Calculated properties

bare NiSi (010) substrate (Pnma axes, b < a, c), C atom (in C2H3O; bonded to 3 H and C) of reacted acetic acid (split into C2H3O (on Ni and Si) and OH (on Si)), coverage 0.89 per nm² by r²SCAN ΔSCF on r²SCAN+rVV10 geometries (remark: its lab check passed, but had no case like this; the thin slab distorts; the surface is metastable, as it has a lower form; other products may be lower) => binding energy of the C 1s photoemission line (zero at the Fermi level, calibrated using one measured line) 284.24 eV